At the hybrid DFT (HSE06) level, the Hᵢ–Hᵢ pair in low quartz (silica) (charge -1, spin 1/2, about C2 symmetry, nucleus: O with 2 Si at 1.58 to 1.73 Å, 2.23 Å from the atom with the most spin, mean of 2 alike) (remark: this charge is never the stable one) shows a ¹⁷O HFC principal value Aii (lowest in magnitude) of 7.59 MHz, a ¹⁷O principal hyperfine coupling constant (middle by magnitude) of -7.86 MHz, a ¹⁷O principal hyperfine coupling constant (largest in magnitude) of 8.76 MHz and a core spin-polarisation contribution to A_iso(¹⁷O) of 3.38 MHz.
According to hybrid DFT (HSE06), the point defect P_O in corundum (alumina) (charge 0, spin 1/2, about C2 symmetry, nucleus: O with 4 Al at 1.86 to 2.03 Å, 2.73 Å from the atom with the most spin, mean of 2 alike) has a ¹⁷O HFC principal value Aii (lowest in magnitude) of -5.15 MHz, a ¹⁷O principal hyperfine coupling constant (middle by magnitude) of -5.35 MHz, a ¹⁷O principal hyperfine coupling constant (largest in magnitude) of -16.8 MHz and a core spin-polarisation contribution to A_iso(¹⁷O) of 2.81 MHz.
According to hybrid DFT (HSE06), the N_O–Al_Hf pair in monoclinic hafnium oxide (charge +3, spin 1/2, on the O site with 3 Hf at a mean 2.08 Å, about C1 symmetry, nucleus: O with 1 N at 1.35 Å and 2 Hf at 2.16 to 2.29 Å, 1.35 Å from the atom with the most spin) has a ¹⁷O HFC principal value Aii (lowest in magnitude) of 8.27 MHz, a ¹⁷O principal hyperfine coupling constant (middle by magnitude) of 10.6 MHz, a ¹⁷O principal hyperfine coupling constant (largest in magnitude) of -52.2 MHz and a core spin-polarisation contribution to A_iso(¹⁷O) of 14.3 MHz.